First-principles data

| Crystal | Symmetry | System | Method | Remark | Result |
|---|---|---|---|---|---|
| Mg–Mn pair (neutral atoms, isolated) | - | energies in the center-of-mass system, classical scattering by the repulsive branch of the lowest state identified | scalar-relativistic LDA | not checked against measurements | transport cross-section σ$_{tr}$ at E = 100 eV 2.89 Å²; transport cross-section σ$_{tr}$ at E = 300 eV 1.62 Å²; transport cross-section σ$_{tr}$ at E = 1000 eV 0.739 Å²; transport cross-section σ$_{tr}$ at E = 3000 eV 0.339 Å² |
| amorphous Al$_{2}$O$_{3}$ with 7.2×10¹⁴ OH/cm² | - | reaction Mo(CO)6 → Mo(CO)5* + CO at a full inhibitor layer of 1-octanethiol (bound by OctSH + OH* → C8H17S* + H2O; 4.5 per nm²), surface cell area 1.11 nm², p = 10 Pa | transition-state theory on ωB97M-V//r2SCAN+rVV10 | not checked against measurements; from a constrained structure, not a true saddle; one patch of a glass that a learned potential made; the final products' energy is unknown; the slab has a lower form; with estimated vibrations | log10 of the net turnover frequency in s⁻¹ at 150 °C, neglecting competing reactions -50.6; log10 of the net turnover frequency in s⁻¹ at 250 °C, neglecting competing reactions -41.0; log10 of the net turnover frequency in s⁻¹ at 350 °C, neglecting competing reactions -34.4 |
| cubic Mo | Im$\bar{3}$m | step edge parallel to [1$\bar{1}$1] between (110) terraces, no reconstruction, monolayer-high, from the (6 5 $\bar{1}$) vicinal surface with 14.1 Å wide terraces | DFT (PBEsol) | the same calculation in r2SCAN+rVV10 missed its lab check | step energy per repeat unit along the edge 453 meV; step line energy 167.2 meV/Å |
| (0001)-oriented wurtzite-phase ZnO, surface-hydroxylated to 5.6 bridging OH groups/nm² | - | C atom (bonded to H and 2 C; one of 5 alike) of intact adsorbed aniline, adsorbate coverage of 0.92 per nm² | r2SCAN+rVV10 | the slab has an unscreened polarization field; a bond of the surface opens | d(C–H) 1.09 Å; min. C-C bond distance 1.39 Å; longest C–C bond length 1.40 Å; vertical distance above the highest heavy atom of the adsorbate-free surface 1.1 Å |
| MoO$_{2}$NCl(ads) on β-Mo$_{2}$N(001) (Mo/N-term.) | - | - | rev-vdW-DF2 | - | q$_{Bader}$(ads) -1.96 e; adsorbate-induced work function change, one adsorbate per 1.08 nm² 0.82 eV; highest adsorbate normal-mode frequency (harmonic approximation) 744 cm^-1 |
| reaction Ti(CH3NCH2)* → Ti* + CH3NCH2* on Al-terminated γ-TiAl(110) | - | - | harmonic transition-state theory on r2SCAN+rVV10//rev-vdW-DF2 | the same calculation in rev-vdW-DF2 missed its lab check on barriers; the energy of spin polarization is rev-vdW-DF2's; the surface itself rearranges; a much lower path may exist; the slab's lower magnetic state isn't used | log10 of the reverse rate coefficient in s⁻¹ per surface site at 300 °C, for unit coverages of the reacting species 6.4 |
| bare m-HfO$_{2}$(001) surface | - | ordered monolayer of the amine C4H11N (R-NH2 → RNH2*, R = butyl), coverage 3.79 molecules nm⁻², 1 per surface cell | BEEF-vdW on rev-vdW-DF2 geometries | not checked against measurements | energy of reaction per attached molecule starting from the unfunctionalised substrate and the gas (negative if downhill) -1.35 eV |
| gaseous MoO2EtCl | - | name: chloro(ethyl)dioxomolybdenum | binary-encounter-Bethe (BEB) theory on Hartree-Fock orbitals with an ωB97M-V threshold | not checked against measurements; Hartree-Fock's electronic state may differ from DFT's | electron-impact TICS at 12 eV 0.129 Å²; electron-impact TICS at 15 eV 0.827 Å²; electron-impact TICS at 20 eV 3.69 Å²; electron-impact TICS at 30 eV 8.30 Å²; electron-impact TICS at 50 eV 12.5 Å²; electron-impact TICS at 70 eV 13.8 Å² |
| monoclinic GaInO$_{4}$Zn | P2/m | ($\mathrm{O_{i}}$ + $\mathrm{H_{i}}$) complex, ordered-cation model, N↑ − N↓ equivalent to 1 μB at q = 0 and 0 μB at q = -1 | HSE06 hybrid DFT | one charge is never the lowest (negative U) | (0/-) CTL above the VBM 1.36 eV; (0/-) CTL below the CBM 1.66 eV |
| α-cristobalite SiO$_{2}$(101) with 4.9 × 10¹⁴ NH$_{2}$ groups per cm² | - | reaction N-H* + AlCl3 → N-AlCl2* + HCl (first ligand exchange), surface cell area 1.63 nm² | r2SCAN+rVV10 | not checked against measurements; the surface is metastable, as it has a lower form | adsorption energy before reaction (negative if bound) -2.33 eV; ΔE$_{rxn}$ from the separated reactants to the separated products -0.90 eV; reaction energy from separated reactants to separated products, best site found -0.95 eV; reaction energy to the adsorbed product state, referenced to the separated reactants, before desorption -1.42 eV; desorption energy of the volatile product 0.52 eV |
| the third transition state in the aqueous cleavage of the Si-O bond of Si(OSiH3)(OH)F-OSiH3 (a cluster model of SiO2) by HF with H3O⁺ | - | 3 further explicit waters, etchant at 1 mol/L, its parts already together, associative path; at this point: Si-O breaks | ωB97M-V/SMD//B3LYP-D4 | - | Si-O Wiberg bond order (bond to the leaving group) 0.22; central Si atomic charge (IAO) 2.00 e; IAO charge on the leaving O -0.86 e |
| diamond cubic Si | Fd-3m | Zn on Si's site next to interstitial H, charge 0, spin 1/2, about C1 symmetry, nucleus: Zn with 1 H at 1.75 Å and 3 Si at 2.33 to 2.39 Å, part of the defect, 2.39 Å from the atom with the most spin | PBEsol on HSE06 geometries | probably depends on the cell's size | Voronoi atomic spin population ρ 0.071 electrons |
| Al at the Σ13 (31-40)[0001] symmetric tilt grain boundary in hcp Ru | - | substituting for Ru 0.6 Å from the boundary plane, one solute atom per 0.83 nm² | r2SCAN meta-GGA | this method missed its lab check | dopant or impurity segregation energy, bulk Ru substitutional site as zero (negative if trapped) -0.74 eV |
| β-Ga$_{2}$O$_{3}$ | C2/m | $\mathrm{Sr_{Ga}}$, minimum-energy configuration at every charge state | DD-r2SCAN | not checked against measurements | lowest diagonal component of the elastic dipole tensor in its principal axes, for charge state -1 and a Fermi level at the valence band edge (positive if it swells the crystal) 18.4 eV; P$_{2}$ (principal elastic dipole components ordered P$_{1}$ ≤ P$_{2}$ ≤ P$_{3}$, positive = expansive), q = -1, E$_{F}$ = E$_{VBM}$ 20.7 eV; elastic dipole tensor, max. principal value (q = -1, E$_{F}$ at VBM, > 0 for expansion) 26.6 eV |
| 4H-CSi | P6$_{3}$mc | ($\mathrm{O_{C}}$ + $\mathrm{B_{C}}$) complex, 4H polytype, charge 0, spin 1/2, on the hexagonal site of C and the quasi-cubic site of C, about Cs symmetry, nucleus: Si with 4 C at 1.86 to 1.90 Å, 3.09 Å from the atom with the most spin, mean of 2 alike | DD-PBE0 on HSE06 geometries | - | Voronoi atomic spin population ρ 0.011 electrons |
| HfO$_{2}$ with tungsten on 6.25% of its cation sites and charge-compensating vacancies on 3.12% of its cation sites, in the polar orthorhombic Pca2_1 phase | - | cell and ions relaxed to zero stress, single Hf$_{29}$W$_{2}$O$_{64}$ SQS cell | r2SCAN meta-GGA | not checked against measurements | tr(ε$_{∞}$)/3 4.81 |